Calculated properties

According to r2SCAN+rVV10, Ho2CeCs2S6 (C2/m) has an E_f of -2.14 eV atom⁻¹.
According to r2SCAN, Zn3Co2Y4 (P2/m) has a net magnetization of 0.15 Bohr magnetons per atom.
According to r2SCAN, In3PtZr12 (P4/mmm) has a Re ε_r at 633 nm wavelength of -6.8 and an optical dielectric constant (imaginary part, 633 nm) of 20.
At the r2SCAN+U+rVV10 level, MoAg2Cl6 (P-1) shows a convex hull distance ΔE_hull of 31 meV/atom and a theoretical density of 4.21 g/cm³.
According to r2SCAN, Zr2N2Se (P-3m1) has a mean Bader charge on zirconium atoms of 2.31 e, a mean Bader charge on nitrogen atoms of -1.69 e and a mean Bader charge on selenium atoms of -1.22 e.
At the r2SCAN+rVV10 shifted to the HSE06 gap level, C15H18O2S (P21) shows a static refractive index n(0) of 1.73, a high-frequency relative permittivity of 3.00, a n at 589 nm of 1.77, an optical anisotropy Δn in the long-wavelength limit of 0.202, a birefringence at 589 nm of 0.237 and a constringence of 24.
According to r2SCAN, LaZr2Rh2 (I4/mmm) has a reflectance at 450 nm of 49 %, a reflectance at 550 nm of 51 %, a reflectance at 633 nm of 53 % and a reflectance at 650 nm of 53 %.
According to r2SCAN+rVV10, SnPu2Tl3Te6 (C2/m) has a ⟨V_Bader⟩(Tl) of 32.1 Å3, a ⟨V_Bader⟩(Pu) of 23.0 Å3, a ⟨V_Bader⟩(Sn) of 25.7 Å3 and a ⟨V_Bader⟩(Te) of 41.7 Å3.
According to r2SCAN, Sc2NiZn3 (R-3m) has a L* of 80, an a* of -3, a colour coordinate b* of 4 and a CIELAB chroma C* of 5.
At the r2SCAN level, PdAu2 (R-3m) shows a V/N of 16.6 Å3/atom.
At the r2SCAN level, Nb2GaF11 (Ibam) shows a Nb–F nearest-neighbor distance of 1.88 angstrom and a Ga–F nearest-neighbor distance of 2.56 angstrom.
According to r2SCAN, Sn2RuLa (P21/m) has a per-atom electron population of the occupied Sn(5s) states of 1.3, an E_F-referenced center of mass of the occupied Sn 5s partial DOS of -7.80 eV, a per-atom electron population of the occupied Sn(5p) states of 2.6 and an E_F-referenced center of mass of the occupied Sn 5p partial DOS of -2.87 eV.
According to r2SCAN+SOC, AlPtNaO4 (Imma) has a spin-splitting energy ΔE (VB) of 0.00 meV, a valence-band spin-splitting strength α_v of 0.00 eV Å, a conduction-band spin splitting of 0.00 meV and a spin-splitting coefficient α for conduction electrons of 0.00 eV Å.
At the r2SCAN level, ZnRh3Y2Si4 (P-4m2) shows a volume-normalised absorption cross-section of a small spherical particle in water over 400–700 nm of 23 μm²/μm³ and a volume-normalised absorption cross-section of a small spherical particle in water over 700–1350 nm of 6.0 μm²/μm³.
According to r2SCAN+U+rVV10, CrAlO2Cl2 (Pmm2) has a hole eff. mass (b direction) of 0.47 m0.
According to r2SCAN+SOC, C4N4S4Cl2 (Pbca) has a spin-splitting energy ΔE (VB) of 0.00 meV, a valence-band spin-splitting strength α_v of 0.00 eV Å, a conduction-band spin splitting of 0.00 meV and a spin-splitting coefficient α for conduction electrons of 0.00 eV Å.